Relaxed structures from a DFT study of BHOC(CH3)(CHC(CH3)(O)) adsorbed on Rh(100)

They can include metastable forms and reference structures, such as a clean host or a free molecule. Learned potentials proposed many of the starting structures, and made any amorphous part.

A slab (BC5H8O2Rh80), relaxed in rev-vdW-DF2 with the first 48 atoms held:
96
Lattice="10.7803 0 0 0 10.7803 0 0 0 25" pbc="T T F"
Rh 0 0 6
Rh 2.695 0 6
Rh 5.39 0 6
Rh 8.085 0 6
Rh 0 2.695 6
Rh 2.695 2.695 6
Rh 5.39 2.695 6
Rh 8.085 2.695 6
Rh 0 5.39 6
Rh 2.695 5.39 6
Rh 5.39 5.39 6
Rh 8.085 5.39 6
Rh 0 8.085 6
Rh 2.695 8.085 6
Rh 5.39 8.085 6
Rh 8.085 8.085 6
Rh 1.347 1.347 7.906
Rh 4.043 1.347 7.906
Rh 6.738 1.347 7.906
Rh 9.433 1.347 7.906
Rh 1.347 4.043 7.906
Rh 4.043 4.043 7.906
Rh 6.738 4.043 7.906
Rh 9.433 4.043 7.906
Rh 1.347 6.738 7.906
Rh 4.043 6.738 7.906
Rh 6.738 6.738 7.906
Rh 9.433 6.738 7.906
Rh 1.347 9.433 7.906
Rh 4.043 9.433 7.906
Rh 6.738 9.433 7.906
Rh 9.433 9.433 7.906
Rh 0 0 9.811
Rh 2.695 0 9.811
Rh 5.39 0 9.811
Rh 8.085 0 9.811
Rh 0 2.695 9.811
Rh 2.695 2.695 9.811
Rh 5.39 2.695 9.811
Rh 8.085 2.695 9.811
Rh 0 5.39 9.811
Rh 2.695 5.39 9.811
Rh 5.39 5.39 9.811
Rh 8.085 5.39 9.811
Rh 0 8.085 9.811
Rh 2.695 8.085 9.811
Rh 5.39 8.085 9.811
Rh 8.085 8.085 9.811
Rh 4.035 1.346 11.718
Rh 9.432 1.343 11.747
Rh 1.34 1.351 11.734
Rh 6.734 1.352 11.727
Rh 1.333 4.026 11.742
Rh 4.043 4.049 11.727
Rh 1.343 6.733 11.732
Rh 4.047 6.737 11.733
Rh 9.425 6.729 11.726
Rh 1.362 9.442 11.708
Rh 4.039 9.427 11.719
Rh 6.718 9.445 11.691
Rh 9.432 9.43 11.723
Rh 6.761 4.033 11.764
Rh 9.442 4.046 11.754
Rh 6.755 6.714 11.751
Rh 2.713 -0.001 13.549
Rh 5.354 2.69 13.544
Rh 2.704 8.085 13.549
Rh 5.393 8.093 13.541
Rh 8.051 10.742 13.534
Rh 5.385 10.774 13.545
Rh 0.072 2.685 13.624
Rh 2.704 2.696 13.551
Rh 8.002 2.693 13.635
Rh 0.025 5.43 13.58
Rh 2.698 5.39 13.551
Rh 5.375 5.396 13.557
Rh 0.001 8.088 13.633
Rh 8.068 8.106 13.564
Rh 0.024 10.755 13.554
Rh 8.091 5.425 13.835
H 0.06 9.419 14.746
B 9.443 6.957 14.753
O 9.418 2.183 15.215
C 8.897 4.438 15.64
H 9.999 4.525 15.635
C 8.483 3.038 15.675
C 8.218 5.654 15.963
O 9.129 6.739 16.097
H 7.354 1.405 16.469
H 6.203 5.089 16.485
H 6.538 6.84 16.515
H 6.544 2.986 16.635
C 7.512 2.472 16.675
C 6.955 5.848 16.736
H 7.925 2.583 17.693
H 7.172 5.796 17.819

A slab (BC5H8O2Rh80), relaxed in rev-vdW-DF2 with the first 48 atoms held:
96
Lattice="10.7803 0 0 0 10.7803 0 0 0 25" pbc="T T F"
Rh 0 0 6
Rh 2.695 0 6
Rh 5.39 0 6
Rh 8.085 0 6
Rh 0 2.695 6
Rh 2.695 2.695 6
Rh 5.39 2.695 6
Rh 8.085 2.695 6
Rh 0 5.39 6
Rh 2.695 5.39 6
Rh 5.39 5.39 6
Rh 8.085 5.39 6
Rh 0 8.085 6
Rh 2.695 8.085 6
Rh 5.39 8.085 6
Rh 8.085 8.085 6
Rh 1.347 1.347 7.906
Rh 4.043 1.347 7.906
Rh 6.738 1.347 7.906
Rh 9.433 1.347 7.906
Rh 1.347 4.043 7.906
Rh 4.043 4.043 7.906
Rh 6.738 4.043 7.906
Rh 9.433 4.043 7.906
Rh 1.347 6.738 7.906
Rh 4.043 6.738 7.906
Rh 6.738 6.738 7.906
Rh 9.433 6.738 7.906
Rh 1.347 9.433 7.906
Rh 4.043 9.433 7.906
Rh 6.738 9.433 7.906
Rh 9.433 9.433 7.906
Rh 0 0 9.811
Rh 2.695 0 9.811
Rh 5.39 0 9.811
Rh 8.085 0 9.811
Rh 0 2.695 9.811
Rh 2.695 2.695 9.811
Rh 5.39 2.695 9.811
Rh 8.085 2.695 9.811
Rh 0 5.39 9.811
Rh 2.695 5.39 9.811
Rh 5.39 5.39 9.811
Rh 8.085 5.39 9.811
Rh 0 8.085 9.811
Rh 2.695 8.085 9.811
Rh 5.39 8.085 9.811
Rh 8.085 8.085 9.811
Rh 1.351 1.346 11.726
Rh 9.439 1.339 11.746
Rh 4.056 1.371 11.703
Rh 1.341 4.046 11.735
Rh 6.738 4.032 11.725
Rh 9.431 4.034 11.726
Rh 4.036 4.062 11.73
Rh 1.349 6.741 11.731
Rh 6.733 6.735 11.717
Rh 9.444 6.731 11.732
Rh 1.353 9.426 11.724
Rh 4.067 9.418 11.714
Rh 6.741 9.432 11.737
Rh 9.433 9.429 11.724
Rh 6.727 1.327 11.765
Rh 4.016 6.754 11.754
Rh 2.721 0.097 13.512
Rh 5.388 5.382 13.545
Rh 8.081 5.385 13.549
Rh 5.418 8.047 13.547
Rh 8.092 8.076 13.542
Rh 10.768 8.052 13.546
Rh 2.696 2.737 13.634
Rh 5.391 2.709 13.552
Rh 8.079 2.691 13.557
Rh 10.758 2.676 13.648
Rh 2.694 5.428 13.565
Rh 10.771 5.378 13.553
Rh 5.413 10.761 13.63
Rh 8.103 10.767 13.564
Rh 2.688 8.155 13.734
Rh 0.061 10.702 13.693
B 1.352 1.321 14.751
H 1.378 2.85 14.859
O 3.862 10.389 15.206
C 1.868 9.056 15.602
C 3.318 9.201 15.563
C 0.835 10.156 15.63
O 1.354 0.692 15.993
H 5.198 8.223 15.999
H 1.54 8.171 16.163
H 10.02 8.852 16.312
H 9.653 10.596 16.434
C 4.193 8.353 16.45
C 10.444 9.841 16.54
H 3.758 7.362 16.629
H 4.335 8.873 17.415
H 0.015 9.853 17.589

A slab (BC5H8O2Rh80), relaxed in rev-vdW-DF2 with the first 48 atoms held:
96
Lattice="10.7803 0 0 0 10.7803 0 0 0 25" pbc="T T F"
Rh 0 0 6
Rh 2.695 0 6
Rh 5.39 0 6
Rh 8.085 0 6
Rh 0 2.695 6
Rh 2.695 2.695 6
Rh 5.39 2.695 6
Rh 8.085 2.695 6
Rh 0 5.39 6
Rh 2.695 5.39 6
Rh 5.39 5.39 6
Rh 8.085 5.39 6
Rh 0 8.085 6
Rh 2.695 8.085 6
Rh 5.39 8.085 6
Rh 8.085 8.085 6
Rh 1.347 1.347 7.906
Rh 4.043 1.347 7.906
Rh 6.738 1.347 7.906
Rh 9.433 1.347 7.906
Rh 1.347 4.043 7.906
Rh 4.043 4.043 7.906
Rh 6.738 4.043 7.906
Rh 9.433 4.043 7.906
Rh 1.347 6.738 7.906
Rh 4.043 6.738 7.906
Rh 6.738 6.738 7.906
Rh 9.433 6.738 7.906
Rh 1.347 9.433 7.906
Rh 4.043 9.433 7.906
Rh 6.738 9.433 7.906
Rh 9.433 9.433 7.906
Rh 0 0 9.811
Rh 2.695 0 9.811
Rh 5.39 0 9.811
Rh 8.085 0 9.811
Rh 0 2.695 9.811
Rh 2.695 2.695 9.811
Rh 5.39 2.695 9.811
Rh 8.085 2.695 9.811
Rh 0 5.39 9.811
Rh 2.695 5.39 9.811
Rh 5.39 5.39 9.811
Rh 8.085 5.39 9.811
Rh 0 8.085 9.811
Rh 2.695 8.085 9.811
Rh 5.39 8.085 9.811
Rh 8.085 8.085 9.811
Rh 1.346 1.35 11.729
Rh 4.047 1.342 11.724
Rh 9.422 1.367 11.745
Rh 1.358 4.039 11.728
Rh 4.045 4.028 11.737
Rh 6.719 4.022 11.726
Rh 9.444 4.035 11.712
Rh 1.353 6.739 11.721
Rh 4.042 6.732 11.724
Rh 6.73 6.742 11.723
Rh 9.438 6.755 11.715
Rh 1.33 9.417 11.746
Rh 4.046 9.437 11.726
Rh 9.429 9.453 11.742
Rh 6.74 1.35 11.757
Rh 6.763 9.421 11.771
Rh 0.004 0.023 13.55
Rh 2.683 2.693 13.547
Rh 2.689 5.388 13.55
Rh 5.371 5.402 13.546
Rh 8.066 5.387 13.486
Rh 2.709 8.082 13.549
Rh 8.094 0.025 13.572
Rh 0.016 2.706 13.555
Rh 10.748 5.423 13.598
Rh 0.043 8.102 13.622
Rh 5.385 8.076 13.552
Rh 8.079 8.067 13.639
Rh 2.69 10.778 13.552
Rh 5.385 10.755 13.556
Rh 5.321 2.675 13.714
Rh 8.153 2.779 13.774
B 6.617 3.094 15.16
O 9.532 7.476 15.165
H 5.241 2.52 15.353
C 9.833 6.129 15.418
C 8.587 5.307 15.496
C 8.481 3.838 15.722
H 10.509 3.118 16.013
H 7.743 5.856 15.952
O 7.148 3.582 16.301
H 0.91 6.767 16.312
H 9.23 1.992 16.538
C 9.514 3.05 16.488
C 0.117 6.03 16.502
H 0.574 5.035 16.552
H 9.593 3.444 17.519
H 10.436 6.254 17.481

A slab (BC5H8O2Rh80), relaxed in rev-vdW-DF2 with the first 48 atoms held:
96
Lattice="10.7803 0 0 0 10.7803 0 0 0 25" pbc="T T F"
Rh 0 0 6
Rh 2.695 0 6
Rh 5.39 0 6
Rh 8.085 0 6
Rh 0 2.695 6
Rh 2.695 2.695 6
Rh 5.39 2.695 6
Rh 8.085 2.695 6
Rh 0 5.39 6
Rh 2.695 5.39 6
Rh 5.39 5.39 6
Rh 8.085 5.39 6
Rh 0 8.085 6
Rh 2.695 8.085 6
Rh 5.39 8.085 6
Rh 8.085 8.085 6
Rh 1.347 1.347 7.906
Rh 4.043 1.347 7.906
Rh 6.738 1.347 7.906
Rh 9.433 1.347 7.906
Rh 1.347 4.043 7.906
Rh 4.043 4.043 7.906
Rh 6.738 4.043 7.906
Rh 9.433 4.043 7.906
Rh 1.347 6.738 7.906
Rh 4.043 6.738 7.906
Rh 6.738 6.738 7.906
Rh 9.433 6.738 7.906
Rh 1.347 9.433 7.906
Rh 4.043 9.433 7.906
Rh 6.738 9.433 7.906
Rh 9.433 9.433 7.906
Rh 0 0 9.811
Rh 2.695 0 9.811
Rh 5.39 0 9.811
Rh 8.085 0 9.811
Rh 0 2.695 9.811
Rh 2.695 2.695 9.811
Rh 5.39 2.695 9.811
Rh 8.085 2.695 9.811
Rh 0 5.39 9.811
Rh 2.695 5.39 9.811
Rh 5.39 5.39 9.811
Rh 8.085 5.39 9.811
Rh 0 8.085 9.811
Rh 2.695 8.085 9.811
Rh 5.39 8.085 9.811
Rh 8.085 8.085 9.811
Rh 1.345 1.347 11.733
Rh 6.736 1.348 11.744
Rh 4.053 1.361 11.735
Rh 9.419 1.35 11.746
Rh 4.038 4.048 11.727
Rh 6.737 4.044 11.738
Rh 9.414 4.023 11.748
Rh 1.329 4.051 11.711
Rh 1.348 6.74 11.724
Rh 6.737 6.735 11.719
Rh 9.438 6.731 11.718
Rh 4.034 6.754 11.726
Rh 1.349 9.425 11.72
Rh 6.747 9.419 11.707
Rh 9.43 9.439 11.734
Rh 4.064 9.466 11.761
Rh 2.677 5.394 13.54
Rh 5.384 5.438 13.535
Rh 8.086 5.394 13.55
Rh 0 8.07 13.55
Rh 5.397 8.089 13.543
Rh 8.089 8.057 13.536
Rh 2.663 2.705 13.571
Rh 10.777 2.706 13.555
Rh 10.776 5.382 13.55
Rh 2.696 8.084 13.553
Rh 8.146 10.722 13.577
Rh 0.018 10.768 13.567
Rh 2.709 0.015 13.651
Rh 8.053 2.653 13.677
Rh 5.318 2.801 13.7
Rh 5.388 10.777 13.67
H 1.347 0.014 14.748
B 4.02 1.292 14.723
O 6.934 0.301 15.237
C 7.438 1.508 15.582
C 6.591 2.68 15.639
C 5.147 2.77 15.793
O 4.372 1.606 16.04
H 7.106 3.58 15.995
H 9.339 0.687 16.207
H 3.523 4.104 16.235
H 5.137 4.881 16.28
C 8.613 1.445 16.533
C 4.578 3.96 16.513
H 9.121 2.417 16.603
H 8.24 1.17 17.536
H 4.625 3.776 17.602

A slab (BC5H8O2Rh80), relaxed in rev-vdW-DF2 with the first 48 atoms held:
96
Lattice="10.7803 0 0 0 10.7803 0 0 0 25" pbc="T T F"
Rh 0 0 6
Rh 2.695 0 6
Rh 5.39 0 6
Rh 8.085 0 6
Rh 0 2.695 6
Rh 2.695 2.695 6
Rh 5.39 2.695 6
Rh 8.085 2.695 6
Rh 0 5.39 6
Rh 2.695 5.39 6
Rh 5.39 5.39 6
Rh 8.085 5.39 6
Rh 0 8.085 6
Rh 2.695 8.085 6
Rh 5.39 8.085 6
Rh 8.085 8.085 6
Rh 1.347 1.347 7.906
Rh 4.043 1.347 7.906
Rh 6.738 1.347 7.906
Rh 9.433 1.347 7.906
Rh 1.347 4.043 7.906
Rh 4.043 4.043 7.906
Rh 6.738 4.043 7.906
Rh 9.433 4.043 7.906
Rh 1.347 6.738 7.906
Rh 4.043 6.738 7.906
Rh 6.738 6.738 7.906
Rh 9.433 6.738 7.906
Rh 1.347 9.433 7.906
Rh 4.043 9.433 7.906
Rh 6.738 9.433 7.906
Rh 9.433 9.433 7.906
Rh 0 0 9.811
Rh 2.695 0 9.811
Rh 5.39 0 9.811
Rh 8.085 0 9.811
Rh 0 2.695 9.811
Rh 2.695 2.695 9.811
Rh 5.39 2.695 9.811
Rh 8.085 2.695 9.811
Rh 0 5.39 9.811
Rh 2.695 5.39 9.811
Rh 5.39 5.39 9.811
Rh 8.085 5.39 9.811
Rh 0 8.085 9.811
Rh 2.695 8.085 9.811
Rh 5.39 8.085 9.811
Rh 8.085 8.085 9.811
Rh 1.345 1.347 11.736
Rh 6.726 1.337 11.738
Rh 4.042 1.359 11.74
Rh 9.434 1.352 11.718
Rh 1.333 4.038 11.709
Rh 6.755 4.029 11.696
Rh 9.434 4.049 11.72
Rh 4.043 4.051 11.728
Rh 1.352 6.742 11.746
Rh 4.043 6.75 11.736
Rh 6.733 6.749 11.74
Rh 9.435 6.739 11.736
Rh 1.342 9.429 11.73
Rh 4.044 9.436 11.745
Rh 9.424 9.428 11.727
Rh 6.72 9.442 11.753
Rh 10.766 0 13.547
Rh 5.417 2.73 13.542
Rh 8.09 2.703 13.545
Rh 10.768 2.693 13.548
Rh 8.079 5.387 13.543
Rh 2.675 0.002 13.58
Rh 5.451 0.036 13.621
Rh 8.112 0.004 13.55
Rh 2.678 2.717 13.562
Rh 2.684 5.394 13.625
Rh 5.415 5.39 13.58
Rh 10.771 5.39 13.551
Rh 8.086 8.083 13.56
Rh 10.768 8.087 13.554
Rh 2.703 8.111 13.664
Rh 5.372 8.106 13.716
H 2.627 4.048 14.741
B 4.037 6.537 14.711
O 4.582 0.355 15.442
C 3.379 9.046 15.567
C 3.415 10.522 15.616
C 4.643 8.275 15.752
O 4.277 6.907 16.021
H 2.532 8.622 16.132
H 2.39 1.518 16.288
H 1.451 0.003 16.503
C 2.455 0.45 16.544
H 6.048 9.733 16.535
H 6.601 8.028 16.596
C 5.736 8.697 16.7
H 2.835 0.367 17.579
H 5.351 8.592 17.731

A slab (BC5H8O2Rh80), relaxed in rev-vdW-DF2 with the first 48 atoms held:
96
Lattice="10.7803 0 0 0 10.7803 0 0 0 25" pbc="T T F"
Rh 0 0 6
Rh 2.695 0 6
Rh 5.39 0 6
Rh 8.085 0 6
Rh 0 2.695 6
Rh 2.695 2.695 6
Rh 5.39 2.695 6
Rh 8.085 2.695 6
Rh 0 5.39 6
Rh 2.695 5.39 6
Rh 5.39 5.39 6
Rh 8.085 5.39 6
Rh 0 8.085 6
Rh 2.695 8.085 6
Rh 5.39 8.085 6
Rh 8.085 8.085 6
Rh 1.347 1.347 7.906
Rh 4.043 1.347 7.906
Rh 6.738 1.347 7.906
Rh 9.433 1.347 7.906
Rh 1.347 4.043 7.906
Rh 4.043 4.043 7.906
Rh 6.738 4.043 7.906
Rh 9.433 4.043 7.906
Rh 1.347 6.738 7.906
Rh 4.043 6.738 7.906
Rh 6.738 6.738 7.906
Rh 9.433 6.738 7.906
Rh 1.347 9.433 7.906
Rh 4.043 9.433 7.906
Rh 6.738 9.433 7.906
Rh 9.433 9.433 7.906
Rh 0 0 9.811
Rh 2.695 0 9.811
Rh 5.39 0 9.811
Rh 8.085 0 9.811
Rh 0 2.695 9.811
Rh 2.695 2.695 9.811
Rh 5.39 2.695 9.811
Rh 8.085 2.695 9.811
Rh 0 5.39 9.811
Rh 2.695 5.39 9.811
Rh 5.39 5.39 9.811
Rh 8.085 5.39 9.811
Rh 0 8.085 9.811
Rh 2.695 8.085 9.811
Rh 5.39 8.085 9.811
Rh 8.085 8.085 9.811
Rh 4.027 1.323 11.714
Rh 6.761 1.334 11.703
Rh 9.452 1.355 11.731
Rh 1.35 4.041 11.731
Rh 4.036 4.037 11.724
Rh 6.736 4.039 11.726
Rh 9.436 4.05 11.735
Rh 1.341 6.726 11.732
Rh 4.039 6.738 11.723
Rh 6.729 6.732 11.746
Rh 9.424 6.74 11.726
Rh 1.345 9.437 11.717
Rh 4.042 9.429 11.737
Rh 9.422 9.433 11.726
Rh 1.364 1.375 11.754
Rh 6.717 9.443 11.765
Rh 10.773 0.002 13.545
Rh 5.488 2.669 13.514
Rh 2.662 5.402 13.546
Rh 2.686 8.078 13.543
Rh 10.775 8.089 13.549
Rh 2.658 10.753 13.547
Rh 8.099 -0.001 13.552
Rh 0.038 2.696 13.565
Rh 8.127 2.694 13.634
Rh 8.066 5.413 13.647
Rh 10.768 5.4 13.553
Rh 5.376 8.068 13.564
Rh 8.082 8.091 13.557
Rh 5.37 10.758 13.63
Rh 2.765 2.702 13.733
Rh 5.312 5.33 13.692
B 6.709 4.038 14.751
H 8.232 4.012 14.861
O 4.996 1.532 15.208
C 3.809 2.077 15.564
C 3.663 3.528 15.601
C 4.764 4.559 15.631
H 2.835 0.198 16.006
O 6.079 4.04 15.993
H 2.777 3.857 16.16
H 3.461 6.155 16.317
H 5.206 6.521 16.433
C 2.961 1.204 16.454
C 4.45 5.73 16.541
H 1.969 1.638 16.63
H 3.48 1.07 17.42
H 4.466 5.38 17.59
